Computed values

formula; space group; theory; remark; formation energy from the elements [eV per atom]
Se2F; C2/m; DFT (LDA); -; -0.69
hexagonal TaMoN₂; P6̄m2; DFT (LDA); doubtful: it includes the strain energy of another functional's geometry; -1.13
trigonal Pb₃Zn₅S₈; P3m1; DFT-PBEsol; -; -0.58
rhombohedral KAg₂PCl₆; R3; DFT-PBEsol; -; -0.79
tetragonal AgAl₃As₂Se₂; P4̄m2; DFT-PBEsol; -; -0.49
CaPb2Br6; R-3m; DFT-HSE06; doubtful: it includes the strain energy of another functional's geometry; -1.45
orthorhombic VRh; Pmma; N12; -; -0.32
rhombohedral SrTiF₆; R3̄m; DFT-PBEsol; -; -3.64